{"formula": "LiYbBi", "sg": "Pnma", "case": "holes", "xc": "r²SCAN with spin–orbit coupling", "remark": "The undoped crystal's own electrons and holes change the coefficient by 10 μV/K or more up to 10²¹ per cm³ at 300 K, up to 10²¹ at 600 K and up to 10²¹ at 900 K, and the second set's often at heavier doping and lower temperature too. Those values, of which some even have their sign reversed, hang on the overlap, and on giving electrons and holes the same relaxation time. r2SCAN can close a real gap; The holes are so heavy that they may hop rather than move in bands, which the calculation assumes", "Seebeck coefficient at 600 K and a carrier concentration of 1e+18 cm⁻³ [μV/K]": -75, "Seebeck coefficient at 600 K and a carrier concentration of 1e+19 cm⁻³ [μV/K]": -75, "Seebeck coefficient at 600 K and a carrier concentration of 1e+20 cm⁻³ [μV/K]": -76, "Seebeck coefficient at 600 K and a carrier concentration of 1e+21 cm⁻³ [μV/K]": -84}